First-principles data

cuprite cuprous oxide, nitrogen substitutional on oxygen (NO), defect charge of -1 by DFT (r2SCAN) → average Bader charge of 4 Cu atoms 1.8 Å from the defect center 0.47 e, average Bader charge of 11 Cu atoms 3.5 Å from the defect center 0.55 e, Bader partial charge q on one oxygen atom lying 3.7 Å from the defect center -1.11 e
an extra Cu atom in amorphous SiO2 of low density, charge +2, mean over cells' lowest sites by DFT (r2SCAN) (remark: the glass is a bond-switching model) → QTAIM charge of Cu 1.28 e, total magnetisation 1 Bohr magnetons
one Cu atom on unsupported monolayer 1H-MoS2 with a 21.8° tilt boundary of pentagon-heptagon pairs, S-S bonded, at the site where it adsorbs by r2SCAN+rVV10 → QTAIM charge of Cu 0.35 e, local magnetic moment on the Cu atom from Hirshfeld partitioning 0.00 Bohr magnetons, total magnetisation 1 Bohr magnetons, nearest-neighbour Cu–S distance 2.16 angstrom, nearest-neighbour Cu–Mo distance 2.60 angstrom
Al (Fm-3m), Cu on Al's site at the intrinsic stacking fault on (111) by r2SCAN (VASP) → copper Bader net charge at the nearest site to the fault plane -0.8 e, minimum Cu–Al separation for the site nearest the fault plane 2.724 angstrom, off-center displacement of Cu at the site closest to the fault plane 0.08 angstrom, copper Bader net charge away from the fault (bulk-like site) -0.8 e, shortest Cu–Al bond length far from the fault 2.780 angstrom, off-center displacement of Cu far from the fault 0.00 angstrom
clean Cu(111), surface Cu atom (bonded to 9 Cu, and to O of the adsorbate; level with the adsorbate-free surface's top heavy atom) beside reacted MoOCl4 (split into Cl3MoO (on Cu) and Cl (on Cu)), adsorbate coverage of 1.14 per nm² by r2SCAN on r2SCAN+rVV10 geometries (remark: other products may be lower) → ground-state QTAIM charge of Cu 0.13 e, Bader charge on core-ionised Cu, counting the hole's positive charge 0.63 e
Cu adatom on free-standing graphene with a F-passivated six-atom pore (one ring missing), one F on each of the 6 rim atoms, at the site where it adsorbs by r2SCAN+rVV10 → QTAIM charge of Cu 0.22 e, local magnetic moment on the Cu atom from Hirshfeld partitioning 0.64 Bohr magnetons, total magnetisation 1 Bohr magnetons, nearest-neighbour Cu–C distance 2.00 angstrom
gaseous (hexafluoroacetylacetonato)(vinyltrimethylsilane)copper (Cu(hfac)(vtms)), Cu atom (bonded to 2 O and 2 C), isolated molecule by r2SCAN on r2SCAN+rVV10 geometries → ground-state QTAIM charge of Cu 0.79 e, Bader charge on core-ionised Cu, counting the hole's positive charge 1.27 e
copper interstitial in amorphous Ti42C17N41, atom relaxed after insertion at the largest voids, unweighted mean over sites by DFT (r2SCAN) (remark: a learned potential made the glass) → Bader effective charge of Cu at the easiest hop's saddle, positive for electron loss 0.28 e, atoms-in-molecules (AIM) volume of Cu at the saddle of the easiest diffusion jump 13.9 Å3, atomic magnetic moment of Cu at the saddle of the minimum-barrier hop 0.0 Bohr magnetons, nearest-neighbour distance of Cu at the saddle point of the lowest-barrier hop 1.94 angstrom
an extra Cu atom in amorphous WO3, charge +2, mean over cells by DFT (r2SCAN) (remark: a learned potential made the glass) → Bader charge on the copper (Cu) atom at the migration transition state 1.30 e, transition-state total magnetic moment for migration 1 Bohr magnetons, Cu nearest-neighbor distance at the top of the migration barrier 1.81 angstrom, strain energy of the glass at the transition state of migration 1.75 eV
AlIr (Pm-3m, #221), Cu_Ir at the (110) APB, shift vector 1/2[1-11], laterally offset from the ideal fault structure by DFT (r2SCAN) → copper Bader net charge at the nearest site to the fault plane -0.51 e, distance between copper and its closest atom, for Cu on the site nearest the fault plane 2.574 angstrom, copper Bader net charge away from the fault (bulk-like site) -0.70 e, Cu nearest-neighbour distance far from the fault plane 2.551 angstrom, relaxation volume far from the fault -1.1 Å3
tungsten disilicide (I4/mmm, #139), copper diffusion via vacancies, substitutional on the Si site, paired with V_Si by DFT (r2SCAN) → QTAIM charge of Cu in the ground-state configuration -0.16 e, magnetic moment of Cu in the lowest-energy state 0.0 Bohr magnetons, defect relaxation volume in the ground state -1.2 Å3, shortest Cu-Si distance in the lowest-energy state 2.50 angstrom, shortest Cu-W distance in the lowest-energy state 2.63 angstrom
zirconium diboride (P6/mmm, #191), copper diffusion via vacancies, substitutional on the Zr site, paired with V_Zr by DFT (r2SCAN) → QTAIM charge of Cu in the ground-state configuration 0.35 e, magnetic moment of Cu in the lowest-energy state 0.0 Bohr magnetons, defect relaxation volume in the ground state -5.2 Å3, shortest Cu-B distance in the lowest-energy state 2.15 angstrom
an extra Cu atom in amorphous GeSe2, charge -1, mean over cells' lowest sites by DFT (r2SCAN) (remark: a learned potential made the glass; the guest binds to a flaw of the glass in some cells) → QTAIM charge of Cu 0.39 e, total magnetisation 0 Bohr magnetons
single Cu atom on freestanding monolayer h-BN with a tetravacancy (one N and its three nearest neighbours missing), at the site where it adsorbs by r2SCAN+rVV10 → QTAIM charge of Cu 1.04 e, local magnetic moment on the Cu atom from Hirshfeld partitioning 0.01 Bohr magnetons, total magnetisation 1 Bohr magnetons, nearest-neighbour Cu–N distance 1.80 angstrom, nearest-neighbour Cu–B distance 2.32 angstrom
extra copper atom in porous organosilicate glass (SiCOH) with a 2:3 methyl-to-Si ratio, defect charge 0, ensemble average over cells by DFT (r2SCAN) (remark: the glass is a bond-switching model) → Q_Bader(Cu) at the initial minimum of the migration path 0.05 e, net spin moment at the start of migration 1 Bohr magnetons, nearest-neighbour distance of Cu in the initial state of migration 2.09 angstrom, initial-state strain energy of the glass matrix for migration 0.08 eV
copper interstitial in amorphous Sc2O3, charge state q = -1, lowest-energy site per supercell, averaged over supercells by DFT (r2SCAN) (remark: a learned potential made the glass) → QTAIM charge of Cu -0.38 e, total magnetisation 0 Bohr magnetons
copper interstitial in amorphous GeO2, charge state q = 0, lowest-energy site per supercell, averaged over supercells by DFT (r2SCAN) (remark: a learned potential made the glass) → QTAIM charge of Cu 1.25 e, total magnetisation 1 Bohr magnetons
added copper atom in borosilicate glass with B:Si = 4:15, defect charge +1, ensemble average over cells by DFT (r2SCAN) (remark: the glass is a bond-switching model) → Bader charge on the copper (Cu) atom at the migration transition state 0.75 e, transition-state total magnetic moment for migration 0 Bohr magnetons, Cu nearest-neighbor distance at the top of the migration barrier 2.05 angstrom, strain energy of the glass at the transition state of migration 0.55 eV
niobium nitride (P-6m2, #187), copper diffusion via vacancies, substitutional on the Nb site, paired with V_Nb by DFT (r2SCAN) → QTAIM charge of Cu in the ground-state configuration 0.54 e, magnetic moment of Cu in the lowest-energy state 0.0 Bohr magnetons, defect relaxation volume in the ground state -6.9 Å3, shortest Cu-N distance in the lowest-energy state 2.29 angstrom, shortest Cu-Nb distance in the lowest-energy state 2.79 angstrom
nickel monoaluminide (Pm-3m, #221), copper diffusion via vacancies, substitutional on the Ni site, paired with V_Ni by DFT (r2SCAN) → QTAIM charge of Cu in the ground-state configuration -1.43 e, magnetic moment of Cu in the lowest-energy state 0.0 Bohr magnetons, defect relaxation volume in the ground state -0.9 Å3, shortest Cu-Al distance in the lowest-energy state 2.50 angstrom, shortest Cu-Ni distance in the lowest-energy state 2.85 angstrom
copper interstitial in amorphous HfO2, charge state q = +1, lowest-energy site per supercell, averaged over supercells by DFT (r2SCAN) (remark: a learned potential made the glass) → QTAIM charge of Cu 0.70 e, total magnetisation 0 Bohr magnetons
an extra Cu atom in hydrogenated amorphous silicon nitride (SiN:H) with 20% H, charge 0, mean over cells' lowest sites by DFT (r2SCAN) (remark: the glass is a bond-switching model; the guest binds to a flaw of the glass in some cells) → QTAIM charge of Cu 0.44 e, total magnetisation 1 Bohr magnetons
an extra Cu atom in amorphous Ta2N, relaxed from the largest voids, mean over sites by DFT (r2SCAN) (remark: a learned potential made the glass) → q_Bader(Cu) at the energy minimum -0.72 e, Cu Bader volume at the local minimum 14.7 Å3, Cu magnetic moment at the energy minimum 0.0 Bohr magnetons, minimum interatomic distance to Cu at its resting site 2.27 angstrom
titanium nitride (Fm-3m, #225), Cu substituting for Ti at the unstable stacking fault for 1/2[1-10] slip on (110) by DFT (r2SCAN) → copper Bader net charge at the nearest site to the fault plane 0.71 e, distance between copper and its closest atom, for Cu on the site nearest the fault plane 1.952 angstrom, copper Bader net charge away from the fault (bulk-like site) 0.78 e, Cu nearest-neighbour distance far from the fault plane 2.162 angstrom, relaxation volume far from the fault 0.4 Å3
vanadium nitride (P-6m2, #187), copper hopping between interstitial positions by DFT (r2SCAN) → QB(Cu, TS) from Bader charge analysis 0.42 e, magnetic moment of Cu at the transition state 0.01 Bohr magnetons, relaxation volume at the saddle point 17.7 Å3, nearest copper-nitrogen distance at the transition state 1.77 angstrom, nearest copper-vanadium distance at the transition state 1.98 angstrom
an extra Cu atom in amorphous Ta50N32O18, relaxed from the largest voids, mean over sites by DFT (r2SCAN) (remark: a learned potential made the glass) → q_Bader(Cu) at the energy minimum 0.17 e, Cu Bader volume at the local minimum 12.8 Å3, Cu magnetic moment at the energy minimum 0.0 Bohr magnetons, minimum interatomic distance to Cu at its resting site 2.03 angstrom
germanium (P63/mmc, #194), interstitial Cu at the I3 (T2) stacking fault on (0001), defect charge of +1 by r2SCAN (VASP) → Bader charge of Cu at the lowest-energy site in or adjacent to the fault 0.1 e, closest copper–germanium contact at the energetically preferred site in or adjoining the fault 2.446 angstrom, copper Bader net charge away from the fault (bulk-like site) 0.1 e, shortest Cu–Ge bond length far from the fault 2.442 angstrom
one copper atom on an unsupported GaSe monolayer with one selenium vacancy on the upper side, adsorption geometry, approach from the underside by r2SCAN+rVV10 → QTAIM charge of Cu 0.30 e, local magnetic moment on the Cu atom from Hirshfeld partitioning 0.01 Bohr magnetons, total magnetisation 1 Bohr magnetons, nearest-neighbour Cu–Se distance 2.32 angstrom, nearest-neighbour Cu–Ga distance 2.46 angstrom
TiRu (Pm-3m, #221), copper substitutional on titanium (CuTi) by DFT (r2SCAN) → q_Bader(Cu) -0.13 e, magnetic moment on the Cu atom 0.0 Bohr magnetons, V_rel -3.3 Å3, shortest Cu-Ru interatomic distance 2.70 angstrom, shortest Cu-Ti interatomic distance 2.96 angstrom
an extra Cu atom in amorphous HfAl2O5, charge +1, mean over cells' lowest sites by DFT (r2SCAN) (remark: a learned potential made the glass) → QTAIM charge of Cu 0.68 e, total magnetisation 0 Bohr magnetons
copper interstitial in amorphous Y2Si2O7, defect charge 0, ensemble average over cells by DFT (r2SCAN) (remark: a learned potential made the glass; charge or spin leaves the guest in some cells; a saddle is unconfirmed) → Bader charge on the copper (Cu) atom at the migration transition state 0.38 e, transition-state total magnetic moment for migration 1 Bohr magnetons, Cu nearest-neighbor distance at the top of the migration barrier 2.08 angstrom, strain energy of the glass at the transition state of migration 1.22 eV
Nb (Im-3m), interstitial Cu by DFT (r2SCAN) → q_Bader(Cu) -1.10 e, magnetic moment on the Cu atom 0.0 Bohr magnetons, V_rel 19.3 Å3, shortest Cu-Nb interatomic distance 2.27 angstrom